DFT results

formula	symmetry	system	theory	remark	result
orthorhombic GeSe	-	$\mathrm{Bi_{Se}}$ center, with the pure elements as reservoirs	HSE06	not checked against measurements	formation energy with the Fermi level at midgap 1.73 eV; defect charge state q (E$_F$ at midgap) -1 e; formation energy at the VBM for charge state +1 1.77 eV; formation energy at the VBM for charge state 0 2.00 eV; formation energy at the VBM for charge state -1 2.42 eV
cubic ordered In$_{0.25}$Al$_{0.75}$As	P$\bar{4}$3m, no. 215	$\mathrm{Cu_{Al}}$ center, an ordered alloy, with the pure elements as reservoirs	HSE06	not checked against measurements	formation energy with the Fermi level at midgap 2.08 eV; defect charge state q (E$_F$ at midgap) -2 e; formation energy at the VBM for charge state 0 2.75 eV; formation energy at the VBM for charge state -1 3.25 eV; formation energy at the VBM for charge state -2 4.23 eV
cubic dysprosium oxide	-	Pd dopant on a Dy site, site 8a, first shell 6 × O at 2.28 Å on average, μ$_{i}$ = μ$_{i}$(elemental)	rev-vdW-DF2 with HSE06 band edges	the guest's 4f shell is frozen; not checked against measurements	formation energy with the Fermi level at midgap 9.03 eV; defect charge state q (E$_F$ at midgap) 0.00 e
cubic ordered AlSb$_{0.75}$As$_{0.25}$	P$\bar{4}$3m, no. 215	$\mathrm{O_{As}}$ center, an ordered alloy, with the pure elements as reservoirs	HSE06	not checked against measurements	formation energy with the Fermi level at midgap -0.76 eV; defect charge state q (E$_F$ at midgap) 1 e; formation energy at the VBM for charge state +1 -1.47 eV; formation energy at the VBM for charge state -1 0.11 eV
cubic BN	F$\bar{4}$3m, no. 216	$\mathrm{Pd_{B}}$ center, with the pure elements as reservoirs	r2SCAN with HSE06 band edges	not converged with the cell's size; not checked against measurements	formation energy with the Fermi level at midgap 11.98 eV; defect charge state q (E$_F$ at midgap) 0.00 e
cubic ordered AlSb$_{0.125}$As$_{0.875}$	F$\bar{4}$3m, no. 216	$\mathrm{Mn_{Al}}$ center, an ordered alloy, on the 16e site with 3 As + 1 Sb neighbours at a mean 2.49 Å, with the pure elements as reservoirs	r2SCAN with HSE06 band edges	not checked against measurements	formation energy with the Fermi level at midgap 1.02 eV; defect charge state q (E$_F$ at midgap) 0.00 e
rhombohedral YOF	R-3m	Nb on Y's site, with the pure elements as reservoirs	HSE06	a hybrid suits this metal reservoir poorly; not checked against measurements	formation energy with the Fermi level at midgap 3.50 eV; defect charge state q (E$_F$ at midgap) 2 e; formation energy at the VBM for charge state +2 -3.13 eV; formation energy at the VBM for charge state +1 0.66 eV; formation energy at the VBM for charge state 0 4.96 eV; formation energy at the VBM for charge state -2 17.12 eV
tetragonal ordered Ga$_{0.5}$Al$_{0.5}$Sb	P$\bar{4}$m2, no. 115	$\mathrm{Si_{Ga}}$ center, an ordered alloy, with the pure elements as reservoirs	HSE06	not checked against measurements	formation energy with the Fermi level at midgap 1.15 eV; defect charge state q (E$_F$ at midgap) 1 e; formation energy at the VBM for charge state +1 0.60 eV; formation energy at the VBM for charge state 0 1.64 eV
wurtzite BeO	P6$_3$mc, no. 186	$\mathrm{Rh_{Be}}$ center, with the pure elements as reservoirs	HSE06	a hybrid suits this metal reservoir poorly; not checked against measurements	formation energy with the Fermi level at midgap 8.40 eV; defect charge state q (E$_F$ at midgap) 0.00 e; formation energy at the VBM for charge state +3 3.72 eV; formation energy at the VBM for charge state +2 3.88 eV; formation energy at the VBM for charge state +1 5.33 eV; formation energy at the VBM for charge state 0 8.40 eV
orthorhombic ordered Mg$_{0.5}$Zn$_{0.5}$O	Pmc2$_1$, no. 26	$\mathrm{Cl_{O}}$ center, an ordered alloy, on the 2a site with 2 Mg + 2 Zn neighbours at a mean 1.98 Å, with the pure elements as reservoirs	r2SCAN with HSE06 band edges	not converged with the cell's size; not checked against measurements	formation energy with the Fermi level at midgap 1.10 eV; defect charge state q (E$_F$ at midgap) 1 e
gallium antimonide GaSb	-	$\mathrm{Rh_{Ga}}$ center, with the pure elements as reservoirs	r2SCAN+rVV10 with HSE06 band edges	an unsure finite-size correction; a lower state may be missing; not checked against measurements	formation energy with the Fermi level at midgap 1.29 eV; defect charge state q (E$_F$ at midgap) 0.00 e
cubic SrTiO$_3$	-	$\mathrm{Se_{O}}$ center, with the pure elements as reservoirs	HSE06	not checked against measurements	formation energy with the Fermi level at midgap 5.73 eV; defect charge state q (E$_F$ at midgap) 0.00 e; formation energy at the VBM for charge state +4 -0.69 eV; formation energy at the VBM for charge state +2 2.41 eV; formation energy at the VBM for charge state 0 5.73 eV
cubic calcium fluoride CaF$_2$	Fm$\bar{3}$m, no. 225	$\mathrm{Cd_{Ca}}$ center, with the pure elements as reservoirs	r2SCAN with HSE06 band edges	not checked against measurements	formation energy with the Fermi level at midgap 5.24 eV; defect charge state q (E$_F$ at midgap) 0.00 e
cubic ordered Ga$_{0.875}$Al$_{0.125}$As	F$\bar{4}$3m, no. 216	$\mathrm{Cr_{i}}$ center, an ordered alloy, with the pure elements as reservoirs	r2SCAN with HSE06 band edges	a lower state may be missing; not checked against measurements	formation energy with the Fermi level at midgap 1.88 eV; defect charge state q (E$_F$ at midgap) 1 e
galena (PbS)	Fm$\bar{3}$m, no. 225	$\mathrm{Si_{Pb}}$ center, with the pure elements as reservoirs	r2SCAN+rVV10 with HSE06 band edges	not checked against measurements	formation energy with the Fermi level at midgap 0.89 eV; defect charge state q (E$_F$ at midgap) 2 e
tetragonal ordered AlSb$_{0.5}$As$_{0.5}$	P$\bar{4}$m2, no. 115	$\mathrm{Co_{Al}}$ center, an ordered alloy, with the pure elements as reservoirs	rev-vdW-DF2 with HSE06 band edges	not checked against measurements	formation energy with the Fermi level at midgap 1.99 eV; defect charge state q (E$_F$ at midgap) 0.00 e